At the HSE06 on r²SCAN geometries (VASP) level, silicon replacing indium at the intrinsic stacking fault on the (111) plane in indium antimonide in F-43m (in the q = +1 charge state) (remark: not checked against measurements; the reference site may not be converged; uncertain by about 0.005 eV from the potential step across the fault) shows a dopant segregation energy at the site closest to the fault plane, taken from the side of the polar fault with the lower dopant energy, negative values meaning segregation is favored of 0.010 eV and a minimum segregation energy over sites near the planar fault, for the side of the polar fault on which the defect has the lower energy, negative if bound to the fault of 0.000 eV.

According to r²SCAN+rVV10 on rescaled rev-vdW-DF2 geometries, Si-terminated PtSi(011) with one Pt atom 1.0 Å below the surface replaced by Sb (off-site relaxation of Sb, indices for a cell with b < a < c) (remark: the same calculation in rev-vdW-DF2 missed its lab check on pure metals; reference state: metastable, as a structure with a displaced host atom lies lower) has an E$_{segr}$ from a like site at 4.0 Å depth to this site (negative if exothermic) of -3.26 eV.

According to PBEsol on r²SCAN geometries, Bi solute atom at an Pt lattice site, coherent TB on (111), in platinum in Fm-3m (remark: not checked against measurements) has an E$_{seg}$ at the site nearest the fault plane, negative for binding of -0.168 eV.

According to RPBE on rescaled r²SCAN geometries (VASP), Se solute atom at an Ag lattice site, coherent TB on (111), in silver in Fm-3m (remark: not checked against measurements) has an E$_{seg}$ at the site nearest the fault plane, negative for binding of -0.016 eV.

At the PBEsol on rescaled r²SCAN geometries (VASP) level, S substituting for C at the (0001) triple Shockley-type stacking fault, (5,3) in Zhdanov notation, in silicon carbide in P6$_3$mc (4H polytype, Zhdanov symbol read towards the Si-terminated face, charge state q = 0) (remark: not checked against measurements; the charge may not stay on the guest; a lower structure may be missing) shows a segregation energy at the site closest to the fault plane (relative to the bulk hexagonal site, negative if bound) of -0.719 eV and a ΔE$_{seg}$ = E(lowest-energy site near fault) − E(bulk hexagonal site) of -1.117 eV.

According to PBEsol on rescaled r²SCAN geometries (VASP), Li solute atom at an Al lattice site, coherent TB on (111), in aluminum in Fm-3m (remark: not checked against measurements) has an E$_{seg}$ at the site nearest the fault plane, negative for binding of 0.040 eV and a segregation energy at the lowest-energy site near the fault (negative = bound) of -0.022 eV.

According to PBEsol on rescaled r²SCAN geometries (VASP), copper replacing ruthenium at the intrinsic stacking fault on the (111) plane in ruthenium in Fm-3m (remark: not checked against measurements) has an E$_{seg}$ at the site nearest the fault plane, negative for binding of 0.308 eV and a segregation energy at the lowest-energy site near the fault (negative = bound) of -0.063 eV.

At the r²SCAN (VASP) level, Sb solute atom at an Si lattice site, coherent TB on (111), in silicon in Fd-3m (in the q = +1 charge state) (remark: not checked against measurements) shows an E$_{seg}$ at the site nearest the fault plane, negative for binding of -0.050 eV.

According to PBEsol on r²SCAN geometries, Ta_Ti at the (0001) I2 stacking fault in titanium in P6$_3$/mmc (remark: not checked against measurements) has an E$_{seg}$ at the site nearest the fault plane, negative for binding of -0.166 eV.

At the PBEsol on rescaled r²SCAN geometries (VASP) level, Se solute atom at an As lattice site, coherent TB on (111), in boron arsenide in F-43m (twinned by rotation, not reflection, net charge +1) (remark: not checked against measurements; uncertain by about 0.005 eV from the potential step across the fault) shows a dopant segregation energy at the site closest to the fault plane, taken from the side of the polar fault with the lower dopant energy, negative values meaning segregation is favored of 0.021 eV and a minimum segregation energy over sites near the planar fault, for the side of the polar fault on which the defect has the lower energy, negative if bound to the fault of -0.004 eV.

At the r²SCAN level, Sc solute atom at an Ga lattice site, coherent TB on (111), in gallium antimonide in F-43m (twinned by rotation, not reflection, net charge 0) (remark: not checked against measurements) shows an E$_{seg}$ at the site nearest the fault plane, negative for binding of -0.064 eV and a change in fault energy per 1% of sites, estimated for a dilute random solid solution of -1.0 mJ/m².

At the PBEsol on r²SCAN geometries level, Li solute atom at an Zn lattice site, coherent TB on (111), in zinc telluride in F-43m (twinned by rotation, not reflection, net charge -1) (remark: not checked against measurements) shows a dopant segregation energy at the site closest to the fault plane, taken from the side of the polar fault with the lower dopant energy, negative values meaning segregation is favored of 0.001 eV.

According to r²SCAN (VASP), Ti on Ga's site at the coherent twin boundary on (111) in GaP in F-43m (a rotation twin, charge +1) (remark: not checked against measurements; uncertain by about 0.005 eV from the potential step across the fault) has a dopant segregation energy at the site closest to the fault plane, taken from the side of the polar fault with the lower dopant energy, negative values meaning segregation is favored of -0.048 eV.

At the RPBE on r²SCAN geometries level, substitutional Sc on the Cu site at the maximum of the generalized stacking fault energy (GSFE) curve for 1/2[1-10] slip on the (110) plane in copper in Fm-3m (remark: not checked against measurements; the reference site may not be converged) shows an E$_{seg}$ at the site nearest the fault plane, negative for binding of -0.226 eV.

At the HSE06 on r²SCAN geometries (VASP) level, Sb_Ga at the (111) extrinsic stacking fault in gallium arsenide in F-43m (in the q = 0 charge state) (remark: not checked against measurements) shows an E$_{seg}$ at the site nearest the fault plane, negative for binding of -0.172 eV and a segregation energy at the lowest-energy site near the fault (negative = bound) of -0.174 eV.

At the RPBE on rescaled rev-vdW-DF2 geometries level, substitutional Cl at a top-layer Si site of Co/Si-terminated CoSi(100) (Cl moves off-site on relaxation) (remark: the same calculation in rev-vdW-DF2 missed its lab check on pure metals; reference state: run without spin, though it may be magnetic) shows an E$_{segr}$ from a like site at 4.4 Å depth to this site (negative if exothermic) of -4.61 eV.

At the RPBE on r²SCAN geometries level, Cu_Re at the (0001) I2 stacking fault in rhenium in P6$_3$/mmc (remark: not checked against measurements) shows an E$_{seg}$ at the site nearest the fault plane, negative for binding of 0.144 eV and a segregation energy at the lowest-energy site near the fault (negative = bound) of 0.037 eV.

According to r²SCAN, interstitial fluorine at a coherent (112) twin boundary in tungsten in Im-3m (remark: not checked against measurements; may not be converged with the cell's size) has an E$_{seg}$ at the most favorable fault site, negative for attraction to the fault of -1.514 eV.

At the r²SCAN level, Ca on Ga's site at the inversion domain boundary of the type IDB* on (10-10) in GaN in P63mc (charge -1) (remark: not checked against measurements) shows an E$_{seg}$ at the site nearest the fault plane, negative for binding of -0.197 eV.

At the PBEsol on r²SCAN geometries level, substitutional Si on the Mo site at the maximum of the generalized stacking fault energy (GSFE) curve for 1/2[11-1] slip on the (112) plane in molybdenum in Im-3m (remark: not checked against measurements) shows an E$_{seg}$ at the site nearest the fault plane, negative for binding of -0.725 eV.

According to PBEsol on r²SCAN geometries, Sn substituting for P at the (110) antiphase boundary in indium phosphide in F-43m (laterally displaced from the ideal structure, net charge -1 e (e > 0)) (remark: not checked against measurements; the reference site may not be converged) has an E$_{seg}$ at the site nearest the fault plane, negative for binding of -0.509 eV.

At the r²SCAN level, Sc substituting for Ni at the (110) antiphase boundary in nickel monoaluminide in Pm-3m (shift vector 1/2[1-11], laterally offset from the ideal fault structure) (remark: not checked against measurements) shows an E$_{seg}$ at the site nearest the fault plane, negative for binding of -0.612 eV.

According to RPBE on rescaled rev-vdW-DF2 geometries, Si-terminated TaSi$_2$(10-12) with one Ta atom 1.2 Å below the surface replaced by C (C moves off-site on relaxation) (remark: the same calculation in rev-vdW-DF2 missed its lab check on pure metals; metastable, as the impurity lies lower away from the site; reference state: a host atom moved far off its site; reference state: metastable, as the impurity lies lower away from the site) has an E$_{segr}$ from a like site at 4.2 Å depth to this site (negative if exothermic) of -1.80 eV.

According to RPBE on rescaled rev-vdW-DF2 geometries, Si-terminated NiSi$_2$(111) with one Ni atom 0.7 Å below the surface replaced by C (C moves off-site on relaxation) (remark: the same calculation in rev-vdW-DF2 missed its lab check on pure metals; reference state: a whole plane shifted sideways, so it may depend on the slab's size) has an E$_{segr}$ from a like site at 3.8 Å depth to this site (negative if exothermic) of -0.24 eV.

According to HSE06 on r²SCAN geometries, Mg on Zn's site at the inversion domain boundary of the type IDB* on (10-10) in ZnO in P63mc (charge 0) (remark: not checked against measurements) has an E$_{seg}$ at the site nearest the fault plane, negative for binding of -0.005 eV and a segregation energy at the lowest-energy site near the fault (negative = bound) of -0.015 eV.

According to rev-vdW-DF2, the NiSi(111) slab with one As atom substituted at the Ni site 1.7 Å below its Ni/Si-terminated surface (shortest axis b, longest axis c) (remark: this method missed its lab check on pure metals; metastable, as the impurity lies over 1 eV lower away from the site; reference state: metastable, as a structure with a displaced host atom lies over 1 eV lower) has an E$_{segr}$ from a like site at 4.0 Å depth to this site (negative if exothermic) of -0.74 eV.

According to HSE06 on r²SCAN geometries, Mg_Cd at the (0001) I2 stacking fault in cadmium sulfide in P6$_3$mc (in the q = 0 charge state) (remark: not checked against measurements) has an E$_{seg}$ at the site nearest the fault plane, negative for binding of 0.009 eV and a segregation energy at the lowest-energy site near the fault (negative = bound) of 0.002 eV.

According to PBEsol on r²SCAN geometries, interstitial helium atom at an I₂-type stacking fault on (0001) in osmium in P6$_3$/mmc (remark: not checked against measurements) has an E$_{seg}$ at the most favorable fault site, negative for attraction to the fault of -0.523 eV.

According to r²SCAN (VASP), Ga solute atom at an Ge lattice site, coherent TB on (111), in germanium in Fd-3m (in the q = -1 charge state) (remark: not checked against measurements) has an E$_{seg}$ at the site nearest the fault plane, negative for binding of 0.014 eV and a segregation energy at the lowest-energy site near the fault (negative = bound) of 0.001 eV.

At the BEEF-vdW on rescaled rev-vdW-DF2 geometries level, the CoAl(110) slab with one Ru atom substituted at the Al site 2.1 Å below its Al/Co-terminated surface (remark: the same calculation in rev-vdW-DF2 missed its lab check on pure metals; magnetic, but relaxed without spin; reference state: magnetic, but relaxed without spin) shows an E$_{segr}$ from a like site at 4.1 Å depth to this site (negative if exothermic) of -0.40 eV.

At the r²SCAN level, Fe on Ir's site at the top of the slip by 1/6[11-2] on (111) in Ir in Fm-3m (remark: not checked against measurements) shows an E$_{seg}$ at the site nearest the fault plane, negative for binding of -0.090 eV and a change in fault energy per 1% of sites, estimated for a dilute random solid solution of -6.9 mJ/m².

At the PBEsol on r²SCAN geometries level, Fe on Al's site at the coherent twin boundary on (111) in Al3Sc in Pm-3m (remark: not checked against measurements) shows an E$_{seg}$ at the site nearest the fault plane, negative for binding of -0.131 eV.